RPBE on rescaled r2SCAN geometries gives a free-standing 0.59 nm diameter [100] nanowire of IrAl (space group Pm-3m, No. 221) (modeled as a periodic Al₃Ir₃ cell of 6 atoms) (remark: not checked against measurements) an energy per atom relative to the bulk crystal at 0 K of 1.356 eV/atom and a (E − E_bulk)/A at 0 K (A the nominal surface area) of 2.31 J/m².
DFT (r2SCAN) predicts that a free-standing 1.28 nm diameter [001] nanowire of tungsten silicide (space group I4/mmm, No. 139) (modeled as a periodic W₂₅Si₅₀ cell of 75 atoms) (remark: not checked against measurements) has an energy per atom relative to the bulk crystal at 0 K of 0.668 eV/atom and a (E − E_bulk)/A at 0 K (A the nominal surface area) of 2.55 J/m².
DFT (r2SCAN) predicts that a free-standing 0.49 nm thick (100) film of PtAl (space group P2₁3, No. 198) (thickness 4 atomic layers, two mixed Al/Pt surfaces, each cut 0.92 Å above the underlying Al/Pt layer) (remark: not checked against measurements) has an energy per atom relative to the bulk crystal at 0 K of 0.567 eV/atom and a (E − E_bulk)/A at 0 K (A the nominal surface area) of 1.53 J/m².
DFT (r2SCAN) gives a free-standing 1.64 nm diameter [100] nanowire of cobalt disilicide (space group Fm-3m, No. 225) (modeled as a periodic Co₃₀Si₆₀ cell of 90 atoms) (remark: not checked against measurements; partly reconstructed from the ideal cut) an energy per atom relative to the bulk crystal at 0 K of 0.413 eV/atom and a (E − E_bulk)/A at 0 K (A the nominal surface area) of 2.18 J/m².
DFT (r2SCAN) gives a free-standing 3.04 nm thick (100) film of elemental rhodium (space group Fm-3m, No. 225) (thickness of 16 atomic planes) (remark: not checked against measurements) an energy per atom relative to the bulk crystal at 0 K of 0.147 eV/atom and a (E − E_bulk)/A at 0 K (A the nominal surface area) of 2.60 J/m².
PBEsol on rescaled r2SCAN geometries predicts that a free-standing 1.19 nm thick (111) film of W (space group Im-3m) (13 atomic layers) (remark: not checked against measurements) has an energy per atom relative to the bulk crystal at 0 K of 0.647 eV/atom and a (E − E_bulk)/A at 0 K (A the nominal surface area) of 3.91 J/m².
DFT (r2SCAN) gives a free-standing 0.61 nm diameter [100] nanowire of nickel disilicide (space group Fm-3m, No. 225) (modeled as a periodic Ni₄Si₈ cell of 12 atoms) (remark: not checked against measurements; partly reconstructed from the ideal cut; magnetic here, unlike the bulk, perhaps spuriously) an energy per atom relative to the bulk crystal at 0 K of 0.876 eV/atom and a (E − E_bulk)/A at 0 K (A the nominal surface area) of 1.64 J/m².
RPBE on rescaled r2SCAN geometries gives a free-standing 1.58 nm diameter [2-1-10] nanowire of molybdenum monophosphide (space group P-6m2, No. 187) (modeled as a periodic Mo₂₂P₂₂ cell of 44 atoms) (remark: not checked against measurements) an energy per atom relative to the bulk crystal at 0 K of 0.487 eV/atom and a (E − E_bulk)/A at 0 K (A the nominal surface area) of 2.11 J/m².